Computed values

As6 B5 Ga1 [No. 25], -3% uniaxial strain along [001], other dimensions held; MACE-MPA-0 (machine-learned potential); ΔE vs. the undeformed cell: 8.835 meV per atom; axial stress under uniaxial loading (tensile positive): -6.384 GPa
AlB2-type LuB2 [P6/mmm], -1% biaxial strain in the (0001) plane; PET-MAD-S 1.6 (machine-learned potential); ΔE vs. the undeformed cell: 2.384 meV per atom; average in-plane stress (tensile positive): -3.533 GPa
Al1 In3 N8 Sc2 Y2 [No. 3], +1.5% uniaxial strain along [001], other dimensions held; CHGNet 0.3.0 (machine-learned potential); ΔE vs. the undeformed cell: 1.843 meV per atom; axial stress under uniaxial loading (tensile positive): 3.069 GPa
Al1 Ga1 In2 N4 [No. 4], +3% shear strain between [100] and [010]; PET-MAD-S 1.6 (machine-learned potential); ΔE vs. the undeformed cell: 2.508 meV per atom; shear stress σ$_{s}$: 2.113 GPa
19H-SiC [P3m1], +4.5% uniaxial strain along [0001]; GGA-PBEsol (remark: doubtful); ΔE vs. the undeformed cell: 32.74 meV per atom
Ge1 Pt1 Si1 Ti1 [No. 31], +3% uniaxial strain along [100], other dimensions held; r²SCAN; ΔE vs. the undeformed cell: 8.797 meV per atom; axial stress under uniaxial loading (tensile positive): 5.932 GPa
BiSeCl [Pnma], +1.12% shear strain between [010] and [001]; MACE-MPA-0+D3(BJ) (machine-learned potential); ΔE vs. the undeformed cell: 0.150 meV per atom; shear stress σ$_{s}$: 0.166 GPa
HfSiC2 [P63mc], +0.5% biaxial strain in the (10-10) plane; PBE+SOC; ΔE vs. the undeformed cell: 0.651 meV per atom; average in-plane stress (tensile positive): 1.549 GPa
FeSi-type RuSi [No. 198], +3.6% biaxial strain in the (001) plane; GGA-PBEsol; ΔE vs. the undeformed cell: 29.89 meV per atom; average in-plane stress (tensile positive): 9.855 GPa
Ir11 Ni1 [No. 187], +2.4% uniaxial strain along [1-100], other dimensions held; SevenNet-l3i5 (machine-learned potential); ΔE vs. the undeformed cell: 11.42 meV per atom; axial stress under uniaxial loading (tensile positive): 10.27 GPa
Mg3 O8 Sn2 Zn1 [No. 166], +1.6% uniaxial strain along [0001], other dimensions held; rigid-ion Morse (force field); ΔE vs. the undeformed cell: 2.487 meV per atom; axial stress under uniaxial loading (tensile positive): 4.288 GPa
Sb2 Se1 Te2, freestanding sheet, +4.8% biaxial strain in its plane; WC; ΔE vs. the undeformed cell: 35.18 meV per atom; mean in-plane stress (σ$_{xx}$ + σ$_{yy}$)/2 (negative in compression): 3.435 N/m
S7 Se1 Sn4 [No. 160], -0.8% biaxial strain in the (10-10) plane; PET-MAD-S 1.6 (machine-learned potential); ΔE vs. the undeformed cell: 0.945 meV per atom; average in-plane stress (tensile positive): -0.793 GPa
Al4P3As [R3m], -3% uniaxial strain along [1-100], other dimensions held; GFN1-xTB (tight binding); ΔE vs. the undeformed cell: 7.840 meV per atom; axial stress under uniaxial loading (tensile positive): -4.000 GPa
Ba1 Hf1 O6 Sr1 Ti1 [No. 47], +1% biaxial strain in the (001) plane; PET-MAD-S 1.6+D3(BJ) (machine-learned potential); ΔE vs. the undeformed cell: 2.845 meV per atom; average in-plane stress (tensile positive): 3.394 GPa
Si4 Ti1 Zr1 [No. 12], +0.8% biaxial strain in the (100) plane; PET-MAD-S 1.6 (machine-learned potential); ΔE vs. the undeformed cell: 1.723 meV per atom; average in-plane stress (tensile positive): 2.198 GPa